Simulation summary

## S2Se8Sn3Zr2 [P3m1, #156]
LC-ωPBE results
theoretical band gap: 5.79 eV